First-principles data

| Crystal | Space group | Functional | Remark | Energy of mixing from In5GaAs2Sb4 and In5GaP2Sb4 in the Cm structure [meV/atom] |
|---|---|---|---|---|
| In5GaAsPSb4 | Cm, #8 | AM05 | doubtful: it includes the strain energy of another functional's geometry | -0.094 |